We ran DFT-PBEsol on a (100)-oriented film of MoV6 (approximately 9 Å thick, {332} in cubic notation, with tantalum replacing the outermost vanadium) and found that its computed energy gap is 0.00 eV.
When ZnHg2MgSe4 [I-42m, tetragonal] is calculated with PET-OMat-S (machine-learned potential), the bulk modulus is 45 GPa.
We ran DFT-r2SCAN on the (001) YAsTe surface [Pnma, orthorhombic] (4.0 Å thin film) and found that its surface formation energy is 0.51 J/m2.
When the (001) CrW2 surface [Cmcm, orthorhombic] (6.5 Å thin film) is calculated with MACE-MPA-0 (machine-learned potential), the surface formation energy is 3.01 J/m2.
We ran DFT-r2SCAN on the (101) surface of MgAu5Cu4 [P4/mmm] (12.4 Å film) and found that its density of states within about 0.2 eV of the Fermi energy is 0.320 states/eV per atom.
When Ga6Cu4Y [P-6m2, hexagonal] is calculated with DFT-r2SCAN, the formation enthalpy is -0.24 eV per atom.
We ran MACE-MPA-0 (machine-learned potential) on Ag3K2RbC6 [C2/m, monoclinic] and found that its bulk modulus is 36 GPa.
When a neutral V vacancy in Ti3VN4 [Cmmm] (32-atom cell, from the pure elements) is calculated with SCAN (remark: doubtful: it includes the strain energy of another functional's geometry), the E_f is 1.60 eV.